Calculated properties

1. TaW2 [#164]: r2SCAN L* value 79, CIELAB a* 2, CIELAB yellow-blue coordinate b* 4, chroma (C*ab) 4
2. Sr2Rh4CuSb3 [#115]: r2SCAN elastic stiffness C11 141 GPa, elastic stiffness C12 72.5 GPa, elastic stiffness C13 102 GPa, elastic stiffness C33 147 GPa, elastic stiffness C44 41.2 GPa, elastic stiffness C66 32.3 GPa
3. Tl8HgS4 [#166]: r2SCAN+rVV10 ε′(633 nm) 11, absorptive part ε2 of the complex permittivity for 633 nm light 13
4. Bi2GeO5 [#62]: r2SCAN shifted to the HSE06 gap + spin-orbit coupling refractive index extrapolated to infinite wavelength 2.21, optical dielectric constant 4.88, refractive index n (λ = 589 nm) 2.30, static electronic birefringence 0.119, optical anisotropy Δn (589 nm) 0.143, Abbe number 19
5. burpalite (Na2CaZrSi2O7F2): r2SCAN hole effective mass along a 10 mₑ, hole mass along the b-axis 13 mₑ, mh* along c 22 mₑ
6. BaZn2Al6 [#123]: r2SCAN modulus of the zinc nuclear quadrupole coupling e²Qq/h 5.37 MHz, highest Zn NQR frequency 1.61 MHz
7. Sr3Pd2Ge3 [#63]: r2SCAN spectral width of the hyperbolic regime 0.00 eV, average interband dielectric loss factor ε″ over the 800–2500 nm band 22
8. BaCrN2 [#64]: r2SCAN electric field gradient Vzz at Ba -13.2 ×10²¹ V/m², ηQ(Ba) 0.68, modulus of the barium nuclear quadrupole coupling e²Qq/h 75.2 MHz, highest Ba NQR frequency 40.4 MHz, electric field gradient Vzz at Cr 3.22 ×10²¹ V/m², ηQ(Cr) 0.33
9. Ti3WAl2 [#123]: r2SCAN heat of formation -0.32 eV per atom
10. Sc8CAs3S3 [#166]: r2SCAN 3d-projected electron count per Sc site in the occupied bands 1.9, Sc 3d-band center vs. EF (occupied states) -2.94 eV, 2p-projected electron count per C site in the occupied bands 3.5, C 2p-band center vs. EF (occupied states) -2.70 eV, 4s-projected electron count per As site in the occupied bands 1.5, As 4s-band center vs. EF (occupied states) -11.44 eV
11. Tl4Ce3YS8 [#166]: r2SCAN+rVV10 average QTAIM atomic volume of Tl 30.6 Å3, average QTAIM atomic volume of Ce 20.3 Å3, average QTAIM atomic volume of Y 14.9 Å3, average QTAIM atomic volume of S 30.3 Å3
12. Ca4Ag2Ge [#166]: r2SCAN (remark: metallic, and in good metals electrons carry most of the heat) K/G 1.66, longitudinal sound velocity 4.01 km/s, transverse elastic wave velocity vt 2.32 km/s, average acoustic velocity 2.58 km/s, Debye temperature θD 254 K, glass limit of κ_lat 0.53 W m-1 K-1
13. Pd3Pt4Cu [#12]: r2SCAN absorption cross section per particle volume (C_abs/V) for a small sphere immersed in water, 400 to 700 nm 13 μm²/μm³, absorption cross section per particle volume (C_abs/V) for a small sphere immersed in water, 700 to 1350 nm 2.3 μm²/μm³
14. SrGa2Al3 [C2/m]: r2SCAN unscreened Drude ħω_p 4.49 eV, minimum unscreened plasma energy over polarizations 2.03 eV, lowest plasmon excitation energy 13.25 eV, −ε′/ε″ (633 nm) 0.17, solar-weighted absorptance of an optically thick sample 34 %, daylight transmission at 10 nm thickness 14 %
15. K2UGeTe4 [P2/m]: r2SCAN+rVV10 highest spin moment in any atom-centred sphere 2.15 μB
16. Cu3SbTe4 [#31]: r2SCAN+rVV10 Te 5s-band center vs. EF (occupied states) -11.81 eV, 5p-projected electron count per Te site in the occupied bands 4.5, Te 5p-band center vs. EF (occupied states) -3.41 eV
17. TaNbInC [#187]: r2SCAN 5d-projected electron count per Ta site in the occupied bands 3.9, Ta 5d-band center vs. EF (occupied states) -3.48 eV, 4d-projected electron count per Nb site in the occupied bands 4.1, Nb 4d-band center vs. EF (occupied states) -3.19 eV, 5s-projected electron count per In site in the occupied bands 1.1, In 5s-band center vs. EF (occupied states) -6.24 eV
18. epsilon-triiron carbide: r2SCAN average Bader charge of Fe 0.45 e, average Bader charge of C -1.36 e
19. InAl2N3 [Cc]: r2SCAN elastic stiffness C44 90.5 GPa, elastic stiffness C55 84.3 GPa, elastic stiffness C66 118 GPa, elastic stiffness C15 45.9 GPa, elastic stiffness C25 -40.9 GPa, elastic stiffness C35 0.3 GPa
20. Mg8Pt2Si [#71]: r2SCAN ε2 at 0.5 eV excluding the intraband (Drude) term 59, ε2 at 0.75 eV excluding the intraband (Drude) term 40, ε2 at 1 eV excluding the intraband (Drude) term 34, ε2 at 1.25 eV excluding the intraband (Drude) term 29, ε2 at 1.5 eV excluding the intraband (Drude) term 22, ε2 at 2 eV excluding the intraband (Drude) term 16
21. half-Heusler GdPtBi: r2SCAN+rVV10 5d-projected electron count per Gd site in the occupied bands 2.2, Gd 5d-band center vs. EF (occupied states) -2.92 eV, 4f-projected electron count per Gd site in the occupied bands 7.1, Gd 4f-band center vs. EF (occupied states) -5.46 eV, 5d-projected electron count per Pt site in the occupied bands 9.0, Pt 5d-band center vs. EF (occupied states) -3.67 eV
22. Ni2CuAl2 [#15]: r2SCAN electric field gradient Vzz at Ni -4.30 ×10²¹ V/m², ηQ(Ni) 0.56, modulus of the nickel nuclear quadrupole coupling e²Qq/h 16.9 MHz, highest Ni NQR frequency 8.86 MHz, electric field gradient Vzz at Cu 3.91 ×10²¹ V/m², ηQ(Cu) 0.05
23. VRhPd [Cmcm]: r2SCAN average QTAIM atomic volume of V 9.8 Å3, average QTAIM atomic volume of Rh 16.4 Å3, average QTAIM atomic volume of Pd 15.5 Å3
24. C9H21CuIN3 [#2]: r2SCAN+rVV10 electron DOS mass mde 3.0 mₑ, CB effective density of states at 300 K 1.3e+20 cm⁻³, energy distance from the lowest conduction band to the next 0.05 eV, hole effective mass mh* 45 mₑ, hole DOS effective mass 15 mₑ, effective valence band density of states (300 K) 1.4e+21 cm⁻³